interstitial C at the coincidence heterointerface joining Al-terminated θ-phase CuAl2(001) to Ta-terminated WC-structured TaN(0001), 1 solute per 1.08 nm², 3:15 surface unit cell match, twist angle 15°, TaN strain 0.1% and -3.7%; r²SCAN (remark: this method missed its lab check; an idealized interface, with no sites tried inside the TaN; the fracture surfaces are metastable; may depend strongly on the coverage; the host has moments that may be an artifact; the conductor would break within itself first); change in Griffith work of interfacial separation per solute atom (Rice-Wang, negative if embrittling), solute on the CuAl2 fracture surface -0.32 eV; segregation-induced change in W_sep per unit area (solute staying on the CuAl2 fracture surface) -0.05 J m⁻²
additional He atom in a-TiN, ensemble average over cells; r2SCAN on a learned potential's geometries (remark: a learned potential made the glass); mean jump distance along the easiest infinite diffusion path 2.0 Å
initially bare monoclinic HfO2(-111), then modified (O replaced by S: 3.1 per nm²), recoil ejection of S from the surface, kick along the outward normal to the S atom, which has 2 S-Hf bonds to the surface and is outermost, 1.31 nm² cell at 0 K; HSE06 on r2SCAN geometries (remark: not checked against measurements); energy required to fully detach neutral S without re-optimisation of any atomic positions 7.01 eV
bare TiN(100) surface, surface Ti atom (bonded to 5 N, and to N of the adsorbate; level with the adsorbate-free surface's top heavy atom) beside intact adsorbed Sn(NMe2)4, adsorbed at a surface density of 0.86 × 10¹⁴ per cm²; r2SCAN ΔSCF on r2SCAN+rVV10 geometries (remark: its lab check passed, but had no case like this; at best metastable, as a reacted form is lower); ΔBE(Ti 2p3/2) vs. the substrate peak 0.20 eV; Ti 2p3/2 core-level shift excluding final-state screening, relative to the same line of the substrate 0.33 eV; Ti 2p3/2 final-state shift vs. the substrate line -0.13 eV